Crystal	Symmetry	Method	Density of states within about 0.2 eV of the Fermi level [states/eV per atom]
intermetallic SrPtSn2	Cmcm, No. 63	AM05	0.446